{"compound": "α-cristobalite SiO₂(101) surface with 4.9 single silanol groups per nm²", "system": "band of the symmetric Mo-Cl stretch of Cl bonded to Mo (mixed with the skeletal bend at Mo bonded to two Cl and three O; torsion of OH bonded to Si; one mode per cell) at the reacting site after the step O-MoOCl3* + H2O → O-MoOCl2(OH)* + HCl (earlier: MoOCl4 binds at O-H and loses Cl as HCl), in-plane cell area of 1.6 nm²", "method": "rev-vdW-DF2", "remark": "the product may have lower forms", "mean bond distance of the stretching bonds [angstrom]": 2.375}